Simulation summary

Cu6InBi (space group Pmm2), ε_biax = +1.5% in the (001) plane / PBE / lattice constant a 4.327 Å / lattice constant b 5.762 Å / lattice constant c 5.036 Å / density 9.324 g/cm³ / mean distance to the nearest neighbour 2.627 Å / shortest distance from Cu to its first shell of neighbours 2.509 Å
InGaSnO5 (space group P2/m), ε_biax = -4.5% in the (001) plane / PBE / lattice constant a 10.57 Å / lattice constant b 3.113 Å / lattice constant c 12.49 Å / density 6.239 g/cm³ / mean distance to the nearest neighbour 1.948 Å / shortest distance from Sn to its first shell of neighbours 1.986 Å